DFT results

crystal & space group & method & remark & result \\
\hline
Ag₆Mn₅FeF₃₆ & P-1, #2 & r²SCAN+U & the magnetic order is undecided & maximum local magnetic moment 3.96 Bohr magnetons; saturation magnetization 0.25 T; absolute spin polarisation at the Fermi level 100 %; FM stabilisation energy against the most favourable competing order -39 meV per magnetic atom \\
Tl₆HgTcP₈O₁₆F₁₆ & C2/m, #12 & r²SCAN+rVV10 & the magnetic order is undecided & maximum local magnetic moment 3.43 Bohr magnetons; saturation magnetization 0.08 T; FM stabilisation energy against the most favourable competing order 0.0 meV per magnetic atom \\